Computed values

At the DFT-PBE level, Sn substituting for Sb in Al3As2Sb in P3m1 (1 in 4) (remark: doubtful: the moment doesn't fit the electron count, so bands are partly filled on this k-mesh) shows a net spin magnetisation per cell of 0.555 μ_B and a max. atomic spin moment m_s of 0.077 μ_B. At the DFT-PBEsol level, a N dopant on an O site (next to 2 Ge and 1 Si) in ordered Ge0.5Si0.5O2 in Cmmm (1 in 16) shows a net spin magnetisation per cell of 1 μ_B and a max. atomic spin moment m_s of 0.288 μ_B.